1. gas-phase electron-impact dissociative ionization SiH(OH)2 + e⁻ → OH⁺ + SiH(OH) + 2e⁻: ωB97M-V//ωB97X-D3(BJ) (remark: not checked against measurements) 0 K thermochemical threshold energy 16.77 eV
2. gas-phase electron-impact dissociative ionization SiCl(NH3) + e⁻ → NH3⁺ + SiCl + 2e⁻: CCSD(T)//ωB97X-D3(BJ) (remark: not checked against measurements) 0 K thermochemical threshold energy 10.95 eV